Calculated properties

In4NPAs2 in R3m, -2% uniaxial strain along [1-100] by SevenNet-0 (machine-learned potential) => energy relative to the unstrained cell 1.769 meV/atom, uniaxial stress, positive in tension -1.119 GPa
ordered Ga₀.₅Al₀.₅N in Pmmn, #59, -2% biaxial strain in the (100) plane by DFT (r2SCAN) => energy relative to the unstrained cell 15.23 meV/atom, mean in-plane stress, positive in tension -13.95 GPa
ordered Ga₀.₂Al₀.₈P₀.₂Sb₀.₈ in R3m, #160, +3% biaxial strain in the (0001) plane by DFT-PBEsol => energy relative to the unstrained cell 17.61 meV/atom, mean in-plane stress, positive in tension 3.304 GPa
RbNaCdF6 in P312, +1.5% shear strain between [11-20] and [0001] by HSEsol (remark: doubtful: the cells may differ in a second way, such as a distortion that only some of them made, so their differences needn't come from the stated change) => energy relative to the unstrained cell -17.94 meV/atom, shear stress 0.035 GPa
chalcopyrite copper indium diselenide, -0.8% uniaxial strain along [110] by PET-MAD-S 1.6 (machine-learned potential) => energy relative to the unstrained cell 0.275 meV/atom, uniaxial stress, positive in tension -0.448 GPa
β-mercuric sulfide in F-43m, #216, +1% uniaxial strain along [001], other dimensions held by PET-MAD-S 1.6+D3(BJ) (machine-learned potential) => energy relative to the unstrained cell 0.503 meV/atom, uniaxial stress, positive in tension 0.623 GPa
CuAg₂Mg in I4/mmm, #139, +2.4% biaxial strain in the (110) plane by r2SCAN+SOC (remark: doubtful) => energy relative to the unstrained cell 8.079 meV/atom
ordered ZnS₀.₅Te₀.₅ in P3m1, #156, +2.4% biaxial strain in the (11-20) plane by DFT (r2SCAN) => energy relative to the unstrained cell 9.673 meV/atom, mean in-plane stress, positive in tension 2.650 GPa